DFT results

| compound | space group | theory | result |
|---|---|---|---|
| Tl2HBr3 | C2/c, No. 15 | r2SCAN+rVV10 | E above hull 32 meV atom⁻¹; E_coh per atom 2.61 eV per atom; ρ 6.19 g/cm³; spin-orbit-corrected formation energy per atom -0.639 eV per atom |
| GdMn12 | Imm2 | r2SCAN meta-GGA | first-neighbor distance r(Mn–Mn) 2.51 Å; nearest-neighbour Gd–Mn distance 3.14 Å |